Computed values

Calculations on Bi(Te) (site 2 of 3) in a sheet of ordered Sb₂Se₁.₅Te₁.₅ (Bi doping level: 16.7%) with PBE (remark: doubtful: the moment doesn't fit the electron count, so bands are partly filled on this k-mesh) yield a total spin magnetic moment of the cell of 0.773 Bohr magnetons and a largest local spin magnetic moment μ_spin of 0.084 Bohr magnetons. With PBEsol, we obtain for neutral V(Mo) in ordered Mo₀.₅W₀.₅O₃ (P4mm, No. 99) (periodic cell with 32 atoms) a total spin magnetic moment of the cell of 0.000 Bohr magnetons and a largest local spin magnetic moment μ_spin of 0.000 Bohr magnetons. With PBEsol, we obtain for Cl(O) in t-ZrO₂ (1 out of 16) a total spin magnetic moment of the cell of 0.999 Bohr magnetons and a largest local spin magnetic moment μ_spin of 0.321 Bohr magnetons. Calculations on P substituting for Se (next to 3 Mg and 1 Zn) in MgZnSe2 (R3m) (1 in 14) with LDA (remark: doubtful: the moment doesn't fit the electron count, so bands are partly filled on this k-mesh) yield a total spin magnetic moment of the cell of 0.854 Bohr magnetons and a largest local spin magnetic moment μ_spin of 0.184 Bohr magnetons. With PBE, we obtain for N substituting for O (3-fold site) in MgPbSn2O6 (R3) (1 in 18) a total spin magnetic moment of the cell of 1 Bohr magnetons and a largest local spin magnetic moment μ_spin of 0.253 Bohr magnetons. Calculations on N(O) in rhombohedral BaTiO₃ (N doping level: 16.7%) with TASK yield a total spin magnetic moment of the cell of 1 Bohr magnetons and a largest local spin magnetic moment μ_spin of 0.366 Bohr magnetons. Calculations on neutral Li(Mn) in LiMnNbO₄ (P4₃22, No. 95) (periodic cell with 28 atoms) with PBE+U yield a total spin magnetic moment of the cell of 14 Bohr magnetons and a largest local spin magnetic moment μ_spin of 4.625 Bohr magnetons. Calculations on N substituting for O (site 1 of 4) in Lu2TaNbO8 (P2) (1 in 16) with r²SCAN yield a total spin magnetic moment of the cell of 1 Bohr magnetons and a largest local spin magnetic moment μ_spin of 0.535 Bohr magnetons.